DFT results

| crystal | space group | method | result |
|---|---|---|---|
| Na2Cr2O7 | #2 | G₀W₀@r2SCAN | calculated direct bandgap E_g,dir (G0W0 with SOC) 5.32 eV; calculated offset of the smallest direct gap above the band gap in G0W0 with SOC 0.05 eV |
| Li6HgSi3Te2S8 | C2 | derived from HSE06, and from the study of doping limits (r2SCAN, against HSE06's band edges) | doping-limit window width 0.10 eV |
| YAl2BO6 | P21/c | r²SCAN | bulk modulus 187 GPa |
| Y3ScS6 | #11 | r2SCAN+rVV10 | shear modulus of elasticity 49 GPa; tensile modulus 126 GPa |